First-principles data

1. K2MoCl2F4 in C2/m: r2SCAN+U valence-band hole effective mass at an angle of 21° to the reciprocal axis c* 4.5 m_e, hole effective mass along the b axis 14 m_e
2. SrNiPdSi2 in I-4m2: r2SCAN Ni 3d orbital occupancy per atom 8.9, barycentre of the filled part of the Ni 3d band referenced to the Fermi energy -2.00 eV, Pd 4d orbital occupancy per atom 9.3, barycentre of the filled part of the Pd 4d band referenced to the Fermi energy -4.13 eV, Si 3p orbital occupancy per atom 3.2, barycentre of the filled part of the Si 3p band referenced to the Fermi energy -3.15 eV